Calculated properties

BiGeTe<sub>3</sub> (R-3, #148) / QSGW / calculated E<sub>gap</sub> 1.1 eV
CaGd<sub>2</sub>BeO<sub>5</sub> (Pna2<sub>1</sub>, #33) / HSE06 / calculated E<sub>gap</sub> 5.8 eV
alpha-gallium germanium telluride / HSE06 / calculated E<sub>gap</sub> 0.7 eV
olivine-type cadmium orthogermanate (Pnma, #62) / HSE06 / calculated E<sub>gap</sub> 2.8 eV [experimental value: band gap = 3.15 eV (indirect)]
NaNbO<sub>2</sub> (P6<sub>3</sub>/mmc, #194), start: r²SCAN / GW (G0W0 from r2SCAN) / calculated E<sub>gap</sub> 2.3 eV
MnVO<sub>4</sub> (Cmcm, #63) / HSE06 / calculated E<sub>gap</sub> 1.6 eV
Mg3CdS4 (P-43m) / HSE06 / calculated E<sub>gap</sub> 3.8 eV
Ba<sub>4</sub>BiS<sub>2</sub> (Cmcm, #63) / LDA / calculated E<sub>gap</sub> 0.0 eV